[r²SCAN ΔSCF on r²SCAN+rVV10 geometries] CH₃-capped (101) facet of SiO₂ in the α-cristobalite phase with 4.9 Si–CH₃ bonds per nm², Cl atom (bonded to C of the surface) of reacted Cl2 (split into CH3Cl (with CH3 from the slab, with no bond to the surface) and Cl (on Si)), coverage 0.61 per nm² (remark: not checked against measurements; other products may be lower): Cl 2p3/2 binding energy minus that of Cl bonded to Cl in gaseous Cl₂ = -2.82 eV, Cl 2p3/2 BE shift due to initial-state effects (reference: Cl attached to one Cl in an isolated Cl₂ molecule) = -2.03 eV, screening contribution to the Cl 2p3/2 binding energy shift vs. Cl bonded to Cl in gaseous Cl₂ = -0.79 eV
[r²SCAN ΔSCF on r²SCAN+rVV10 geometries] clean Ru(0001) surface, Cl atom (in Cl4Ta; bonded to Ta) of the adsorbed product of the step TaCl5 → TaCl4* + Cl*, coverage 0.99 per nm² (remark: not checked against measurements; the product may have lower forms): Cl 2p3/2 XPS chemical shift (work function of the adsorbate-free surface added) from the average of the chemically distinct Cl atoms bonded to Ta in gas-phase TaCl₅ = -2.43 eV, initial-state part of the Cl 2p3/2 shift (relative to Cl bonded to Ta in gaseous TaCl5, the mean over its unlike such atoms, after adding the adsorbate-free surface's work function) = -0.41 eV, final-state (screening) part of the Cl 2p3/2 shift (relative to Cl bonded to Ta in gaseous TaCl5, the mean over its unlike such atoms, after adding the adsorbate-free surface's work function) = -2.02 eV